DFT results

ScWB4 (space group Cmmm) (temperature: 600, bands: hse06, doping: 20) was studied in Boltzmann transport at a constant relaxation time (r²SCAN's bands fitted to HSE06's, with spin-orbit coupling), where its thermopower at 600 K for electron doping of 10²⁰ cm⁻³ within the constant scattering time approximation equals -67 uV/K, its conductivity effective mass at an electron concentration of 10²⁰ cm⁻³ and 600 K equals 0.20 mₑ, its n-type N$_v$*K* at 600 K and a carrier density of 10²⁰ cm⁻³ equals 7.8, its p-type Seebeck coefficient S (CRTA, p = 10²⁰ cm⁻³, T = 600 K) equals -26 uV/K, its hole m*$_{cond}$ at p = 10²⁰ cm⁻³ and 600 K equals 0.50 mₑ and its N$_v$*K* for holes (p = 10²⁰ cm⁻³, T = 600 K) equals 4.1.
Within Boltzmann transport at a constant relaxation time (r²SCAN's bands fitted to HSE06's, with spin-orbit coupling), monoclinic ZrTeS (space group No. 12) (temperature: 600, bands: hse06, doping: 20) is found to have a thermopower at 600 K for electron doping of 10²⁰ cm⁻³ within the constant scattering time approximation of -213 uV/K, a conductivity effective mass at an electron concentration of 10²⁰ cm⁻³ and 600 K of 0.76 mₑ, an n-type N$_v$*K* at 600 K and a carrier density of 10²⁰ cm⁻³ of 2.9, a maximum n-type power factor at 600 K (τ = 10 fs) of 26.3 μW/(cm K²), an n-type PF_max (best axis, 600 K, τ = 10 fs) of 47.9 μW/(cm K²) and an n-type power factor anisotropy at 600 K (best-axis peak over worst-axis value at the same doping) of 6.7.
Within a constant relaxation time in r²SCAN with spin-orbit coupling, HfTeS (space group P2/m) (temperature: 600, doping: 20) is found to have a thermopower at 600 K for electron doping of 10²⁰ cm⁻³ within the constant scattering time approximation of -17 uV/K and a p-type Seebeck coefficient S (CRTA, p = 10²⁰ cm⁻³, T = 600 K) of 13 uV/K.